Computed values

shorted parallel-plate capacitor made of (0001)-oriented WZ Al0.75Y0.25N and (111)-oriented, nitrogen-terminated ZrN electrodes, 8 cation planes thick, ordered alloy with zigzag chains of the rarer cation, rock-salt ZrN strained to fit the film, single domain, at the interface that the polarization points away from
functional: r2SCAN+rVV10
remark: not checked against measurements; an electrode reconstructed; an interface reacted; the film reconstructed here
areal density of N(film)–Zr(electrode) contacts: 10.7 per nm²
minimum distance between N in the film and Zr in the electrode: 2.04 Å
mean interfacial bond length between film N and electrode Zr: 2.10 Å
areal density of Y(film)–N(electrode) contacts: 8.1 per nm²
minimum distance between Y in the film and N in the electrode: 2.49 Å
mean interfacial bond length between film Y and electrode N: 2.57 Å